Li₄MgSb₂ (R3̄m, No. 166) | DFT-HSE06 | calculated band gap 0.55 eV
ZnSi₅P (P3̄m1, No. 164) | r2SCAN+rVV10 | calculated band gap 0.19 eV
Li14Pt5B10C10 (P-3m1), no spin | r2SCAN+D4 | calculated band gap 0.00 eV
LaAu₃O₆ (P3̄m1, No. 164) | DFT-HSE06 | calculated band gap 3.03 eV
chalcopyrite ZnGeP₂ (I4̄2d, No. 122) | DFT-HSE06 | calculated band gap 1.93 eV [experiment: band gap = 2.2 eV (chalcopyrite, 298 K)]
CsAg2VSeS3 (Ama2) | DD-r2SCANH with spin-orbit coupling | calculated band gap 2.29 eV
SrBe4O5 (C2) | DFT-r2SCAN | calculated band gap 4.93 eV
In15GeIrSi7O40 (P1) | r2SCANh | calculated band gap 1.83 eV
K₂SnO₂ (P2₁2₁2₁, No. 19) | DFT-HSE06 | calculated band gap 3.18 eV
BiGaO₃ (Cmc2₁, No. 36) | DFT-r2SCAN | calculated band gap 3.43 eV
Ta₃₆SnSi₁₇C₁₈ (P6̄m2, No. 187) | DFT-r2SCAN | calculated band gap 0.00 eV
ZnSnP₂ (P31m, No. 157) | DFT-HSE06 | calculated band gap 1.34 eV [experiment: ZnSnP2 (chalcopyrite, I-42d): band gap = 1.66 eV (at Γ)]
Rb4LiSc2CuP4 (P-42m) | DFT-HSE06 | calculated band gap 2.06 eV
K2(SH)(SeH) (Pm) | DFT-HSE06 | calculated band gap 3.99 eV
SrAl₂ThO₆ (R32, No. 155) | DFT-r2SCAN | calculated band gap 4.88 eV
Ti₃Os₂C₂ (R3̄m, No. 166) | DFT-r2SCAN | calculated band gap 0.00 eV
Al2Si2Se7 (C2) | DFT-r2SCAN | calculated band gap 2.52 eV
quartz-type GeO₂ | DFT-HSE06 | calculated band gap 5.48 eV [experiment: band gap = 6.6 eV (hexagonal, quartz type)]
Zn₄In₃Ga₃As₆Te₄ (P1, No. 1) | r2SCAN+rVV10 | calculated band gap 0.91 eV
SiS2F12 (R-3) | DD-r2SCANH | calculated band gap 10.84 eV
MgAl₂GeP₄ (I4̄, No. 82) | DFT-HSE06 | calculated band gap 1.97 eV
Ca₂(Se₂O₅)(SeO₃) (P1̄, No. 2) | an optimally tuned hybrid with spin-orbit coupling | calculated band gap 6.05 eV
ordered Bi₂Se₁.₅S₁.₅ (Pmc2₁, No. 26) | DD-RSH-CAM with spin-orbit coupling | calculated band gap 1.12 eV
Ca₂Ni₅O₁₂ (P1̄, No. 2) | r2SCAN+U | calculated band gap 0.49 eV